Formula & Space group & System & Theory & Remark & Result \\
\hline
PoSe2 & C2/m, no. 12 & - & vdW-DF & - & volume 34.4 Å³/atom \\
Mn2OsSi & Pmmm, no. 47 & same cell size and shape as Mn2FeSi & GGA-PBEsol & - & magnetic moment 0.53 μB/atom \\
T′-lanthanum copper oxide & I4/mmm, no. 139 & +2% equibiaxial strain in (001) & r²SCAN & - & resistivity from phonons at 300 K (in the basal plane) 36.79 μΩ cm; electron-phonon coupling constant λ 0.281; electrons' mean free path at 300 K 7.276 nm \\
PtCoO2 delafossite & - & +1.2% equibiaxial strain in (0001) & HSE & - & density of states within about 0.2 eV of the Fermi level 0.059 states/eV per atom; energy relative to the unstrained cell 4.534 meV/atom; mean in-plane stress, positive in tension 5.822 GPa \\
Ag3InSb2 & I4/mmm, no. 139 & - & rev-vdW-DF2 & doubtful & density of states within about 0.2 eV of the Fermi level 0.384 states/eV per atom \\
ordered Sr0.5Ca0.5I2 & P2/m, no. 10 & under biaxial strain of +2% in the (100) plane, other dimensions fixed & r2SCAN+D3(BJ) & - & lowest optical phonon at the zone centre (negative if imaginary) 35.11 cm⁻¹ \\
Sr2CaNi3Si6 & C2/m & - & r²SCAN & - & mean distance from Sr to its 20 nearest neighbours 3.531 Å; mean distance from Ca to its 20 nearest neighbours 3.527 Å \\
Al6P3As2Sb & Pmm2, no. 25 & - & PET-MAD-S 1.6 (machine-learned potential) & - & formation energy -0.58 eV/atom \\